[rev-vdW-DF2] two-layer stack of CdI₂-type ZnBr₂ atop ZrSe₂ in antiparallel AbC AcB order, sites lettered from the bottom, anions in capitals, strained to a common lattice (remark: not checked against measurements): calculated E_gap = 0.38 eV
[r2SCAN+rVV10] (101) surface of α-cristobalite SiO₂ with 4.9 Q³ silanols per nm², reaction Al-O-H* + LaCp3 → Al-O-La(C5H5)2* + CpH (next cycle's ligand exchange; following O-H* + AlMe3 → O-AlMe2* + CH4 and then O-AlMe2* + H2O → O-AlMe(OH)* + CH4 and then O-AlMe(OH)* + H2O → O-Al(OH)2* + CH4; the grafted Al is bonded to one O and one OH of the surface), 1.63 nm² cell (remark: the reference surface relaxed to a lower form; the starting fragment isn't quite the equation's): highest occupied level of the slab relative to the vacuum level before the reaction = -7.58 eV, pre-reaction slab LUMO (vs. vacuum) = -1.37 eV, change in outward dipole moment per cell from the initial surface to the transition state = 0.07 e Å
[DD-r2SCAN] rutile SnO2 [P42/mnm], Fe on Sn's site, net spin 4 μB at charge 0 and 5 μB at charge -1 (remark: such values missed their lab check): vertical transition energy for radiative electron capture, initial charge state 0 = 1.84 eV, vertical optical ionization energy, electron to the conduction band, initial charge state -1 = 3.64 eV, vertical photoluminescence energy for hole capture at charge -1 = 0.35 eV, vertical photoionisation energy for hole release from charge state 0 = 2.15 eV
[PBEsol ΔSCF on r2SCAN+rVV10 geometries] clean (111) facet of bixbyite-structured In₂O₃, C atom (bonded to 3 H and Si; C-Si 1.88 Å; one of 2 alike) of intact adsorbed SiMe3(NMe2), coverage 0.56 per nm² (remark: its lab check passed, but had no case like this): C 1s BE (vs. E_vac of the adsorbate-free surface, one-point calibration to experiment) = 289.87 eV
[r2SCAN+rVV10] (110)-oriented silicon with hydrogen surface termination outside the reaction site, band of the bend of SiH bonded to three Si (4 modes per cell) beside the reacting site before the step SiH3Cl(g) → SiH3* + Cl* (at two bonded surface atoms (bare Si and bare Si)), 1.3 nm² cell (remark: not checked against measurements): IIR per cell (E ⊥ surface) = 2.3 km/mol
[PBEsol ΔSCF on r2SCAN+rVV10 geometries] TiO₂(001) (anatase, hydroxylated, terminal OH at 4.7 nm⁻²), O atom (in C11H18OTi; bonded to C and Ti) of the adsorbed product of the step O-H* + O-Ti(C5Me5)(OMe)2* → (O)2Ti(C5Me5)(OMe)* + MeOH (earlier: Ti(C5Me5)(OMe)3 binds at O-H and loses OMe as MeOH), coverage 0.78 per nm² (remark: not checked against measurements; the real surface's full reconstruction is left out; the product may have lower forms): core-level O 1s binding-energy shift (relative to O bonded to C and Ti in gaseous Ti(C5Me5)(OMe)3) = 0.58 eV
[PBEsol on HSE06 geometries] 4H-silicon carbide, P-for-Si substitution next to a vanadium-for-Si substitution, 4H polytype, charge 0, spin 1, on the quasi-cubic site of Si and the quasi-cubic site of Si, about C1 symmetry, nucleus: P with 4 C at 1.76 to 1.83 Å, part of the defect, 3.11 Å from the atom with the most spin (remark: the isotropic part lacks core polarization; in a test radical the isotropic part was over 25% off the all-electron value): isotropic ³¹P hyperfine coupling constant = 88.0 MHz, axial hyperfine parameter b of phosphorus-31 (with A∥ = a + 2b) = 2.41 MHz
[r²SCAN] amorphous In-Ga mixed oxide with a molar In-to-Ga ratio of 1:2, O atom (neighbours Ga at 2.02 Å (which has 5 O), Ga at 2.04 Å (5 O), In at 2.17 Å (5 O), In at 2.24 Å (5 O); 2.66 Å from the defect) at an O vacancy holding one H (charge -1; as H on metal; the missing O was bonded to 3 In and 1 Ga; nearest metals Ga at 1.8 Å, In at 2.2 Å, In at 2.4 Å, In at 2.7 Å and Ga at 2.8 Å) (remark: not checked against measurements; a learned potential made the glass; metals trap two of the electrons, and in HSE06 such forms are almost never as stable as charge +1; includes a lasting rearrangement of the glass; without the cell's charged background, about 0.2 eV higher per unit of positive charge; with the core hole its sign may differ): initial-state oxygen 1s core-electron binding energy minus its mean value in the film without defects = 0.66 eV, initial-state oxygen 1s core-electron binding energy minus that of the same atom without the defect = 0.57 eV
[r²SCAN] amorphous In-Ga-Zn-O (In:Ga:Zn = 3:2:1), O atom (bonded to 2 In and 1 Ga at 1.82 to 2.14 Å), defect-free, quenched sample 3 (remark: such values missed their lab check; a learned potential made the glass): C_Q(¹⁷O) = -4.15 MHz, quadrupole asymmetry parameter η = 0.87
[r2SCAN on r2SCAN+rVV10 geometries] partially F-terminated AlN(0001) (three F to every four top Al atoms), surface F atom (bonded to Al; 0.1 Å below the adsorbate-free surface's top heavy atom; one of 5 alike) beside intact adsorbed pyridine, coverage 1.00 per nm² (remark: the slab has an unscreened polarization field; a bond of the surface opens): Bader effective charge of fluorine in the ground state = -0.85 e, Bader charge on F in the core-hole state, including the charge of the hole = -0.01 e, spread of initial-state F 1s binding-energy shifts over like sites (maximum minus minimum) = 0.49 eV
[PBEsol ΔSCF on r2SCAN geometries] W(110)/a-HfO₂/W(110) stack with 6.2 extra O atoms per nm², O atom (bonded to 2 Hf at 2.10 to 2.25 Å and 2 W at 2.14 to 2.28 Å; 2.9 Å from the defect's centre; 1.7 Å into the amorphous HfO2 from the electrode's outer plane) at interstitial H (1.2 Å outside the electrode's outer plane) in a stack (remark: atoms' shifts narrowly missed their lab check; one small model of the interface; the stack has a lower, rebuilt form; the shift's zero is unsure by a few tenths of an eV): O 1s BE shift (reference: mean peak position in defect-free amorphous HfO₂, 3–5.5 Å from the metal) = -0.11 eV, O 1s initial-state BE shift relative to the average for atoms between 3 and 5.5 Å from the metal in pristine amorphous HfO₂ = 0.50 eV, O 1s core-level shift due to final-state effects, taking as reference the mean line 3 to 5.5 Å from the metal in the defect-free amorphous HfO₂ layer = -0.61 eV
[transition-state theory on HSE06-D3(BJ)//r2SCAN+rVV10] amorphous Al₂O₃ with 7.2 OH groups per square nanometer, reaction O-H* + AlMe3 → O-AlMe2* + CH4 (first ligand exchange), 1.11 nm² cell (remark: r2SCAN+rVV10 missed its lab check on barriers; one patch of a glass that a learned potential made): base-10 logarithm of the rate constant (s⁻¹) at 100 °C, with the adsorbed state as the initial state = 8.2, base-10 logarithm of the rate constant (s⁻¹) at 200 °C, with the adsorbed state as the initial state = 9.2, base-10 logarithm of the rate constant (s⁻¹) at 300 °C, with the adsorbed state as the initial state = 9.8, base-10 logarithm of the rate constant (s⁻¹) at 400 °C, with the adsorbed state as the initial state = 10.2
[rev-vdW-DF2] scission of surface-bound SiI₃CH₂CHCH₂ into surface-bound CH₂CHCH₂ and SiI₃ on the Co/Si termination of CoSi₂(110) (remark: not checked against measurements): reaction energy with each species adsorbed separately = -0.84 eV
[r2SCAN+rVV10] amorphous HfO2 with 6.7 F per nm², O atom (bonded to O and 2 Hf of the surface) of adsorbed atomic O, coverage 0.84 per nm² (remark: one small patch, and a learned potential made the glass; the surface is metastable, as it has a lower form; a bond of the surface opens): O–O bond length to the surface = 1.47 Å, shortest O–Hf bond length to the surface = 2.15 Å, distance from O to the farthest surface Hf atom bonded to it = 2.19 Å, Δz above the uppermost heavy atom of the adsorbate-free surface = -2.3 Å
[PBEsol ΔSCF on r2SCAN+rVV10 geometries] bare Ru(0001), C atom (bonded to 2 H and 2 C; one of 2 alike) of intact adsorbed BuPO3H2, coverage 0.63 per nm² (remark: not checked against measurements): core-level C 1s binding-energy shift (relative to C bonded to 2 H and 2 C in gaseous BuPO3H2, a mean over 2 such atoms, after adding the adsorbate-free surface's work function) = -1.23 eV
[r2SCAN on r2SCAN+rVV10 geometries] amorphous SrTiO3, reaction Sr-O + H2 → Sr-H + H-O of one molecule with one Sr-O bond, at one 2.54 Å bond picked for a low transition state, with the attacked Sr bonded to 7 O, and the leaving O to 1 Ti and 3 Sr at angles of 100°, 104° and 146° to the bond (remark: barely checked against measurements; a learned potential made the glass; other bonds change too; probably about 0.2 eV too low, to judge by coupled cluster on molecules; the search is unsure in glasses with a metal; reducing the cations instead may be far more favourable; the attacked bond doesn't fully break): transition state energy ETS (referenced to the free gas and pristine glass) = 0.39 eV
[LAK on r2SCAN geometries] amorphous In-Ga-Zn-O (In:Ga:Zn = 4:1:1), In atom (bonded to 6 O; 3.75 Å from the defect) at an O vacancy (charge +2; the missing O was bonded to 2 In and 1 Ga; nearest metals Ga at 2.2 Å, In at 2.3 Å, In at 2.4 Å, Zn at 3.0 Å and In at 3.0 Å) (remark: such values missed their lab check, which had only other elements; a learned potential made the glass; includes a lasting rearrangement of the glass; the sign means little, as η is near 1): ¹¹⁵In nuclear quadrupole coupling constant (C_Q) = 182 MHz
[rev-vdW-DF2] elementary step H₂O* → OH* + H* on the Al/Cu-terminated θ-CuAl₂(101) surface: length of the breaking O-H bond in the transition state = 1.39 Å, TS imaginary mode frequency with a frozen slab (absolute value) = 1198 1/cm, net QTAIM charge on the adsorbate in the transition state = -0.62 e, ΔE_ZPE‡ for the forward reaction = -0.20 eV
[HSE06 on r2SCAN geometries] amorphous In-Ga-Zn oxide (In:Ga:Zn = 4:2:3), In atom (neighbours O at 2.06, 2.11, 2.16, 2.18 and 2.26 Å; nearest metal In at 3.15 Å; 5.34 Å from the defect) at an O vacancy holding one H (charge 0; as H on metal; the missing O was bonded to 2 In and 1 Zn; nearest metals Zn at 1.8 Å, In at 1.8 Å, In at 3.3 Å, Ga at 3.5 Å and In at 3.5 Å) (remark: not checked against measurements; a learned potential made the glass; it may ionize in a larger cell; this method's Ga and In couplings were 30 to 70% too small in two measured radicals; the isotropic part lacks core polarization; this form is never the stable one in HSE06): isotropic hyperfine constant A_iso of ¹¹⁵In = 74.3 MHz, smallest-magnitude principal value of the ¹¹⁵In hyperfine tensor = 72.6 MHz, middle eigenvalue of the In-115 hyperfine matrix (ordered by magnitude) = 72.8 MHz, principal hyperfine parameter Aii of ¹¹⁵In (largest in magnitude) = 77.5 MHz
[harmonic transition-state theory on rev-vdW-DF2] splitting of surface-bound AlI₃ into adsorbed AlI₂ and one iodine adatom on the aluminum-terminated (110) face of Al₃Ti precovered with 8.6 bromine atoms per square nanometer, 1.4 nm² cell (remark: this method missed its lab check on clean surfaces' barriers; the layer has a lower arrangement that the search missed; the surface itself rearranges; counts from the reactant's rearranged layer; the top may be too high, as its layer is in a higher form than the reactant's; may include a further rebuilding of the surface; may be too fast, as any rise to the separated fragments isn't counted): log10 of the reactive uptake coefficient at 300 °C, excluding site blocking by the layer = -12.8
[HSE06] ordered Hf₀.₅Zr₀.₅O₂ [Pc], C–Mg complex (C_O–Mg_Hf), an ordered alloy, in its lowest form at each charge (remark: not checked against measurements): (-/2-) charge transition level above the VBM = 3.69 eV, d(ET − EV)/dp, -1/-2 level = 8 meV/GPa, d[EC − ε(-1/-2)]/dP = 3 meV/GPa
[r2SCAN+rVV10] fluorinated monoclinic ZrO2(-111), with 18.0 F per nm², ligand transfer F* + SnCl4 → Cl* + SnFCl3, which hands Cl to a top Zr atom (originally bonded to 5 F and 3 O), 1.33 nm² cell (remark: this method missed its lab check on barriers; a higher saddle may lie on the way; the saddle may be that of another motion; the starting site has a lower form; the surface is metastable, as it has a lower form): Ea from the adsorbed state = 0.57 eV, relative energy of the transition state, with the separated reactants as zero = 0.01 eV, reverse barrier height referenced to the adsorbed products = 0.07 eV
[r²SCAN] V_O near the SiO₂/Si₀.₅Ge₀.₅(001) interface, Si₀.₅Ge₀.₅ strained to Si, 0.4 Å into the amorphous SiO2 from interface 1, at a site bonded to 2 Si (remark: one site in one model; the same calculation in HSE06 missed its lab check): U_eff = E(q+1) + E(q−1) − 2E(q) at q = +1 = -2.76 eV
[r2SCAN+rVV10 with HSE06 band edges] α-germanium monoselenide, Nb-for-Ge substitution (Nb_Ge) (remark: a charge may not be stable): most positive stable charge state = 2 e, lowest value of q among the stable charge states = -2 e